Q: What does r2SCAN give for CaMgSi [P21/m]?
A: The hole mass along the b-axis is 0.17 m_0, the hole mass along an axis tilted 11° from [101] is 0.82 m_0 and the hole mass along an axis tilted 19° from [10−1] is 1.1 m_0.

Task: estimate the r2SCAN result for Ti3NbFe2 [#123] (remark: metallic, and in good metals electrons carry most of the heat).
Answer: ratio of bulk modulus to shear modulus 1.77, longitudinal elastic wave velocity (vl) 5.61 km/s, shear wave velocity 3.18 km/s, average sound velocity 3.54 km/s, characteristic Debye temperature Θ 432 K and theoretical minimum κL 1.1 W/(m K)

Task: estimate the r2SCAN result for CuNbS2 [P63/mmc].
Answer: ab-plane effective electron mass 0.40 m_0 and electron effective mass along c 0.26 m_0

Task: estimate the r2SCAN+U+rVV10 result for K2MnBr6 [#14].
Answer: energy above the convex hull 45 meV/atom and ρ 3.87 g/cm3